Task: estimate the r2SCAN with semicore states result for an O atom (bonded to 4 In at 2.14 to 2.22 Å) in low-density amorphous structure of InGaZnO4 at 5.24 grams per cubic centimetre (melt-quench model no. 6, without defects) (remark: such values missed their lab check; a learned potential made the glass; the sign means little, as η is near 1).
Answer: NQCC C_Q for ¹⁷O 1.80 MHz